{"formula": "ordered MoSe₁.₅Te₀.₅", "sg": "No. 156", "case": "+1% (0001) biaxial strain", "xc": "r²SCAN", "remark": "doubtful", "electron effective mass m* [m₀]": 0.74}
{"formula": "TiMo₂PtS₈", "sg": "No. 156", "case": "-1% (0001) biaxial strain", "xc": "GFN1-xTB (tight binding)", "remark": "doubtful: it relaxed to a cell whose proportions differ from the given one's by over 8%", "cell volume per atom [Å^3/atom]": 17.1}